amorphous InGaZnO₄ with a low mass density of 4.75 g cm⁻³, Zn atom (bonded to 3 O; to 4 O without the defect; 3.26 Å from the defect) at an O vacancy holding two H (charge +2; as one H on metal and a hydroxyl; the missing O was bonded to 2 In and 1 Zn; nearest metals In at 2.0 Å, Zn at 2.5 Å, Zn at 2.8 Å, Zn at 3.7 Å and Ga at 4.0 Å) / LAK on r2SCAN geometries (remark: such values missed their lab check; a learned potential made the glass; includes a lasting rearrangement of the glass) / ⁶⁷Zn quadrupole coupling C_Q (eQV_zz/h) 51.7 MHz